compound; symmetry; system; theory; result
Co1 Ga2 La6; P-62m; -; r²SCAN; "average net Bader charge per La atom 0.78 e; average net Bader charge per Co atom -1.57 e; average net Bader charge per Ga atom -1.54 e"
La3BiSn4O14; R-3m; -; r2SCAN shifted to the HSE06 gap; "refractive index n (λ → ∞) 2.05; ε∞ 4.19; real part of the complex refractive index at 589 nm 2.09; Δn(λ → ∞) 0.021; birefringence value (Δn) at λ = 589 nm 0.025; Abbe number Vd 32"
H7 Sr3 Tc1; P63/mmc; -; r²SCAN; calculated bandgap 1.15 eV
Ge1 Nb1 Ni6; P-6m2; -; r²SCAN; "zz component of the Nb electric-field-gradient tensor in its principal axis system -3.68 ×10²¹ V/m²; EFG asymmetry (Nb) 0.00; abs(CQ) for Nb 28.5 MHz; position of the highest-frequency peak in the niobium NQR spectrum 4.75 MHz; zz component of the Ge electric-field-gradient tensor in its principal axis system -0.95 ×10²¹ V/m²; EFG asymmetry (Ge) 0.00"
Heusler ScCo2Ga; -; -; r²SCAN; "volume dependence of the magnetic moment, ∂ln m/∂ln V 4.64; bulk modulus 108 GPa"
Cd1 Ni1 O4 Sn1; Imma; 119Sn Mössbauer spectroscopy; r²SCAN; "Sn isomer shift δ (vs. CaSnO3 or SnO2) 0.32 mm/s; Sn quadrupole splitting 1.01 mm/s; zz component of the Sn electric-field-gradient tensor in its principal axis system -11.2 ×10²¹ V/m²; EFG asymmetry (Sn) 0.75"
RuPd3Pt4; I4/mmm; 99Ru Mössbauer spectrum; r²SCAN; "isomer shift (IS) at the Ru site relative to Ru metal -0.33 mm/s; Mössbauer quadrupole coupling of ruthenium 0.08 mm/s; zz component of the Ru electric-field-gradient tensor in its principal axis system 1.01 ×10²¹ V/m²; EFG asymmetry (Ru) 0.61"
Au3 P1 Sr2; Pmm2; -; r²SCAN; "average net Bader charge per Sr atom 1.48 e; average net Bader charge per Au atom -0.74 e; average net Bader charge per P atom -0.73 e"